Compound	Symmetry	Case	Functional	CBM depth below vacuum [eV]
trigonal Ga3AlSb4	P3m1	(11-20) surface plane, 10.8-Å-thick slab	PBEsol	3.94
monoclinic HfZrO4	P2_1	(001) surface plane, 15.6-Å-thick slab	WC	0.85
hexagonal KCaCO3F	P-6m2	(11-20) surface plane, 7.7-Å-thick slab	HSE06	1.60
orthorhombic Ga5AsSb4	Imm2	(100) surface plane, 8.7-Å-thick slab	WC	3.87